Calculated properties

SnHgAg2S2TeSe [#8]; HISS+SOC; ΔH_mix relative to Ag2HgSnS2Se2 (Fmm2) and Ag2HgSnS2Te2 (Fmm2): -0.304 meV atom⁻¹